Simulation summary

SiF4 adsorbed on dried amorphous SiO2, with strained, exposed Si and 1.4 free OH per nm², coverage 0.69 per nm², intact / ωB97M-V//r2SCAN+rVV10 (remark: the same calculation in r2SCAN+rVV10 missed its lab check; one small patch, and a learned potential made the glass; the surface is metastable, as it has a lower form; at best metastable, as a reacted form is lower in r2SCAN+rVV10) / adsorption energy E_ads (negative = exothermic) -0.52 eV